Computed values

Task: estimate the rev-vdW-DF2 result for CuSn2GeO4 in Cm.
Answer: mean distance from the Cu site to its 2 nearest neighbours 2.027 Å

Task: estimate the DFT-PBEsol result for monoclinic CuLiNa6S4 in C2/m.
Answer: mean distance from the Cu site to its 2 nearest neighbours 2.140 Å